Simulation summary

| formula | system | theory | shortest bond from adsorbate H to surface Pt [Å] |
|---|---|---|---|
| H adatom on a bare Pt(111) slab | coverage 0.94 per nm² | RPBE | 1.87 |